First-principles data

OH-terminated α-cristobalite SiO₂(101) with 4.9 single Si-OH groups per nm², band of the O-H stretch of OH bonded to La and Si (one mode per cell) at the reacting site before the step La-O-H* + HfCl4 → La-O-HfCl3* + HCl (earlier: LaCp3 binds at O-H and loses Cp as CpH, then H2O replaces the grafted group's Cp with OH, releasing CpH (twice)), 1.6 nm² per periodic cell | DFT (PBEsol) (remark: not checked against measurements; other bonds also changed, which the equation doesn't show) | infrared intensity per cell for polarization perpendicular to the surface 4.5 km/mol
unpassivated Si(100) reconstructed into asymmetric dimers with p(2×2) periodicity, band of the skeletal bend at N bonded to two C and Si (mixed with the motion of the slab's own bonds; skeletal bend at Si bonded to N and three Si; the lower in wavenumber of 2 such; one mode per cell) at the reacting site after the step Hf(NEtMe)4 → Hf(NEtMe)3* + NEtMe*, 1.2 nm² per periodic cell | r2SCAN+rVV10 (remark: not checked against measurements; the product may have lower forms; less sure, as it couples to atoms that were held) | infrared intensity per cell for polarization perpendicular to the surface 0.4 km/mol
β-Si3N4(0001) with 6.0 NH2 and 6.0 NH per nm², band of the rock of NH2 bonded to Si (the highest in wavenumber of 3 such; one mode per cell) at the reacting site before the step N-H* + N-Hf(NH2)3* → (N)2Hf(NH2)2* + NH3 (earlier: HfCl4 binds at N-H and loses Cl as HCl, then NH3 replaces the grafted group's Cl with NH2, releasing HCl (three times)), 1.5 nm² cell | DFT (PBEsol) (remark: not checked against measurements) | infrared intensity per cell for polarization perpendicular to the surface 3.5 km/mol